Computed values

When L12 Pt$_{3}$Sn is calculated with r²SCAN+SOC, the density of states within about 0.4 eV of the Fermi level is 0.323 states/eV per atom.
We ran optB86b-vdW on Sc$_{3}$Au$_{2}$Al$_{3}$Zn intermetallic (No. 8) and found that its density of states within about 0.4 eV of the Fermi level is 0.597 states/eV per atom.
When La$_{6}$IrCo intermetallic (No. 2) is calculated with SG4, the density of states within about 0.4 eV of the Fermi level is 1.130 states/eV per atom.
We ran DFT-r2SCAN on Zr substituting for Hf in HfTa5C6 (P-3m1) (1 in 4) and found that its density of states within about 0.4 eV of the Fermi level is 0.287 states/eV per atom.
When a neutral Cu-on-Te antisite defect (CuTe) in Bi$_{2}$Cu$_{2}$O$_{4}$Te$_{2}$Y (No. 139) (calculated in a cell of 33 atoms) is calculated with rVV10, the density of states within about 0.4 eV of the Fermi level is 0.186 states/eV per atom.
We ran SG4 on Ca$_{5}$Cu$_{2}$Cd intermetallic (No. 140) and found that its density of states within about 0.4 eV of the Fermi level is 0.702 states/eV per atom.
When Bi substituting for Se (next to 3 Zr) in ZrPtSe2Te2 (P3m1) (1 in 8) is calculated with rVV10, the density of states within about 0.4 eV of the Fermi level is 0.285 states/eV per atom.
We ran DFT-PBEsol on a neutral Al-on-Y antisite (4-fold site) in Y5InAl2 (Fmmm) (32-atom cell) and found that its density of states within about 0.4 eV of the Fermi level is 1.047 states/eV per atom.
When a neutral Sr vacancy (VSr) in Sr$_{2}$WAgO$_{6}$ (strontium tungsten silver oxide) (No. 12) (calculated in a cell of 30 atoms) is calculated with DFT-HSE06 (remark: doubtful: a missing or small moment may come from starting with too little spin, or none), the density of states within about 0.4 eV of the Fermi level is 0.093 states/eV per atom.
We ran BLYP on Co at the Ni position (CoNi) (14-fold site) in Ni$_{2}$Ge (nickel germanide) (No. 194) (1 of 24 replaced) and found that its density of states within about 0.4 eV of the Fermi level is 0.573 states/eV per atom.
We ran DFT-r2SCAN on CuI$_{3}$ (copper iodide) (No. 2) and found that its density of states within about 0.4 eV of the Fermi level is 0.536 states/eV per atom.
We ran DFT-r2SCAN on a neutral Au vacancy in AuAl7 (Fm-3m) (64-atom cell) and found that its density of states within about 0.4 eV of the Fermi level is 0.346 states/eV per atom.
We ran PBEsol+D3(BJ) on In at the Ga position (InGa) in GaAl$_{5}$ intermetallic (No. 187) (1 of 4 replaced) and found that its density of states within about 0.4 eV of the Fermi level is 0.385 states/eV per atom.
When Nb at the Ta position (NbTa) in Ge$_{2}$Si$_{2}$TaTi$_{3}$ (No. 25) (1 of 4 replaced) is calculated with rev-vdW-DF2, the density of states within about 0.4 eV of the Fermi level is 0.574 states/eV per atom.
When NbFe$_{4}$Pd intermetallic (No. 216) is calculated with DFT (LDA), the density of states within about 0.4 eV of the Fermi level is 1.121 states/eV per atom, the spin polarisation near the Fermi level is -13.44 % and the largest spin moment on one atom is 1.696 μB.
When a neutral Al vacancy (VAl) (next to 9 Al and 2 Ni) in RuNiAl$_{12}$ intermetallic (No. 38) (calculated in a cell of 28 atoms) is calculated with r²SCAN-L, the density of states within about 0.4 eV of the Fermi level is 0.341 states/eV per atom.
We ran DFT-PBEsol on B$_{2}$Ca$_{2}$Ru$_{4}$SiSn$_{3}$ (No. 107) and found that its density of states within about 0.4 eV of the Fermi level is 0.344 states/eV per atom and its energy of mixing from CaRu2BSi2 and CaRu2BSn2 in the P4/mmm structure is 5.240 meV/atom.
When Mo at the Fe position (MoFe) in Hf$_{5}$FeSb$_{2}$ (hafnium iron antimonide) (No. 15) (1 of 4 replaced) is calculated with DFT-PBEsol, the density of states within about 0.4 eV of the Fermi level is 0.940 states/eV per atom.
When K at the Ba position (KBa) in BaPd$_{5}$ intermetallic (No. 191) (1 of 6 replaced) is calculated with optB88-vdW, the density of states within about 0.4 eV of the Fermi level is 0.905 states/eV per atom.
When a neutral Ir vacancy (next to 4 Fe and 8 Ir) in FeIr2 (C2/c) (48-atom cell) is calculated with DFT-PBEsol, the density of states within about 0.4 eV of the Fermi level is 1.157 states/eV per atom, the spin polarisation near the Fermi level is -0.10 %, the net spin moment of the cell is 1.011 μB and the largest spin moment on one atom is 2.294 μB.
When a neutral N-on-C antisite defect (NC) (site 1 of 2) in AlC$_{2}$N$_{2}$Nb$_{3}$ (No. 156) (calculated in a cell of 32 atoms) is calculated with DFT-HSE06, the density of states within about 0.4 eV of the Fermi level is 0.287 states/eV per atom.
When Ba2ZnGa4Ge3 (P-4m2) is calculated with DFT-r2SCAN, the density of states within about 0.4 eV of the Fermi level is 0.266 states/eV per atom.
When Al at the Zn position (AlZn) in Y$_{2}$Co$_{2}$Zn intermetallic (No. 127) (1 of 6 replaced) is calculated with r²SCAN+rVV10, the density of states within about 0.4 eV of the Fermi level is 0.818 states/eV per atom, the spin polarisation near the Fermi level is -34.06 %, the net spin moment of the cell is 12.17 μB and the largest spin moment on one atom is 1.515 μB.
When Al$_{2}$Co$_{3}$GeTi$_{2}$W (No. 6) is calculated with optB88-vdW, the density of states within about 0.4 eV of the Fermi level is 0.793 states/eV per atom.
We ran HSE12 on Co$_{3}$Sn$_{2}$Se$_{2}$ (cobalt tin selenide) (No. 166) and found that its density of states within about 0.4 eV of the Fermi level is 0.188 states/eV per atom, its spin polarisation near the Fermi level is 62.91 % and its largest spin moment on one atom is 1.976 μB.
When Si at the Ga position (SiGa) in Pd$_{7}$GaAs$_{2}$ (palladium gallium arsenide) (No. 139) (1 of 5 replaced) is calculated with r²SCAN+rVV10, the density of states within about 0.4 eV of the Fermi level is 0.354 states/eV per atom.
We ran HISS on Al at the Sn position (AlSn) in LaPt$_{3}$Sn intermetallic (No. 3) (1 of 6 replaced) and found that its density of states within about 0.4 eV of the Fermi level is 0.337 states/eV per atom.
We ran DFT-HSE06 on a neutral Cu interstitial in PtAu2Cu4 (I4/mmm) (28-atom cell) and found that its density of states within about 0.4 eV of the Fermi level is 0.232 states/eV per atom.
We ran r²SCAN+rVV10+SOC on I at the Se position (ISe) (site 1 of 7) in ordered PtS$_{0.25}$Se$_{1.75}$ (No. 156) (1 of 21 replaced) and found that its density of states within about 0.4 eV of the Fermi level is 0.270 states/eV per atom.
We ran DFT-r2SCAN on Mn substituting for Mo (next to 6 Ge and 4 Si) in WMo2Ge3Si3 (Cm) (1 in 6) and found that its density of states within about 0.4 eV of the Fermi level is 0.194 states/eV per atom, its spin polarisation near the Fermi level is 7.02 %, its net spin moment of the cell is 1.478 μB and its largest spin moment on one atom is 2.055 μB.
We ran OFR2 on Al$_{4}$CoRuTaTi (No. 25) and found that its density of states within about 0.4 eV of the Fermi level is 0.648 states/eV per atom.
We ran DFT-HSE06 on TaNb$_{2}$Al intermetallic (No. 123) and found that its density of states within about 0.4 eV of the Fermi level is 0.512 states/eV per atom.